First-principles data

With r2SCAN+rVV10, we obtain for an inhibitor layer of aniline (bound by aniline → C6H6N* + H*, opening a bond of the surface) on Si0.5Ge0.5(100) surface in which each Si–Ge dimer has OH on Si and H on Ge, with the OH alternating between the two sides of the row (1.22 nm² cell, 0.8 molecules per nm²) (remark: this layer may not form) a mean length of the N-Si bonds to the surface of 1.74 Å, a mean Bader charge of a molecule's largest adsorbed fragment of -0.80 e and a change in the cell's dipole moment from the uninhibited surface (positive if its positive end points outward) of 0.03 e Å.